Simulation summary

Q: What does r2SCAN give for interstitial Mn in luzonite Ga3AlAs4 (P-43m) (an ordered alloy)?
A: The nearest-neighbour Mn–As distance, charge state +2 is 2.51 Å, the nearest-neighbour Mn–As distance, charge state +1 is 2.44 Å and the nearest-neighbour Mn–As distance, charge state 0 is 2.45 Å.